First-principles data

We ran r2SCAN meta-GGA on a (001) slab of Bi6PbO12 (space group P-1) and found that its VBM depth below vacuum is 5.08 eV.
When the (11-20) surface of Sr6ScAl(BO3)6 (space group R-3) is calculated with r2SCAN meta-GGA, the VBM depth below vacuum is 3.82 eV.
When a (011) slab of Ta3NpB4O16 (space group C222) is calculated with r2SCAN meta-GGA, the VBM depth below vacuum is 6.96 eV.
When a (11-20) slab of ordered AlSb0.8P0.2 (space group R3m) is calculated with r2SCAN+rVV10, the VBM depth below vacuum is 5.19 eV.
We ran r2SCAN meta-GGA on the (11-20) surface of YScO3 (space group P63cm) and found that its VBM depth below vacuum is 5.95 eV.
When a (010) slab of BiZnMgCsSe (space group C222_1) is calculated with r2SCAN meta-GGA, the VBM depth below vacuum is 2.02 eV.
We ran r2SCAN meta-GGA on a (11-24) slab of Cd3PbNa2O6 (space group P3_112) and found that its VBM depth below vacuum is 5.08 eV.
When a (100) slab of Sc2CdO4 (space group Fd-3m) is calculated with r2SCAN meta-GGA, the VBM depth below vacuum is 5.55 eV.